Computed values

| Crystal | System | Functional | Remark | Result |
|---|---|---|---|---|
| H transfer to the surface (H₂O* → OH* + H*) on the Si-terminated (112) slab of tetragonal MoSi₂ with a preadsorbed O layer of 14.5 atoms nm⁻² | 1.24 nm² surface supercell | r²SCAN+rVV10//rev-vdW-DF2 | the same calculation in rev-vdW-DF2 missed its lab check on clean surfaces' barriers; the surface itself rearranges; the layer rearranges into a lower form than its reference; the layer has a lower arrangement that the search missed; the barrier may be too high, as the path starts above the reactants' lowest state; the layer rearranges into a higher form than its reference, and a lower one may exist; may include a further rebuilding of the surface | reverse activation barrier from the separately adsorbed products 1.67 eV |
| reaction C2* → 2 C* on Ru(0001) precovered with 11.8 F per nm² | 1.02 nm² surface supercell | optB88-vdW//rev-vdW-DF2 | the same calculation in rev-vdW-DF2 missed its lab check on clean surfaces' barriers; the barrier may be too high, as the path starts above the reactants' lowest state | reverse activation barrier from the separately adsorbed products 1.85 eV; energy of the transition state less that on the clean surface, both relative to the gas 2.94 eV |
| the reaction HCOOH* → CHOH* + O* on Mo(110) precovered with 5.3 Cl per nm² | 1.12 nm² cell | r²SCAN+rVV10//rev-vdW-DF2 | the same calculation in rev-vdW-DF2 missed its lab check on clean surfaces' barriers; the barrier may be too high, as the path starts above the reactants' lowest state; the layer rearranges into a higher form than its reference, and a lower one may exist | reverse activation barrier from the separately adsorbed products 1.48 eV; energy of the transition state less that on the clean surface, both relative to the gas 0.72 eV |
| elementary step H₂* → 2H* on Rh(111) in the presence of 9.9 CO* per nm² | 1.01 nm² surface supercell | RPBE//rev-vdW-DF2 | - | reverse activation barrier from the separately adsorbed products 0.73 eV; energy of the transition state relative to the gas-phase reactant 0.43 eV; energy of the transition state less that on the clean surface, both relative to the gas 0.62 eV |
| the reaction SiH2* → SiH* + H* on Co/Si-terminated CoSi(100) precovered with 12.8 Si per nm² | 1.17 nm² cell | r²SCAN+rVV10//rev-vdW-DF2 | the same calculation in rev-vdW-DF2 missed its lab check on clean surfaces' barriers; the surface itself rearranges; the layer rearranges into a higher form than its reference, and a lower one may exist; the slab's lower magnetic state isn't used | reverse activation barrier from the separately adsorbed products 0.66 eV |
| the reaction Si2H6* → SiH3SiH2* + H* on Si-terminated C54-TiSi2(111) precovered with 8.8 Br per nm² | 1.36 nm² cell | rev-vdW-DF2 | this method missed its lab check on clean surfaces' barriers; the surface itself rearranges; the layer rearranges into a higher form than its reference, and a lower one may exist; an adsorbed state may be short-lived; the layer has a lower arrangement that the search missed; the search may have missed a lower arrangement of the layer; may include a further rebuilding of the surface; the layer is metastable | reverse activation barrier from the separately adsorbed products 1.25 eV |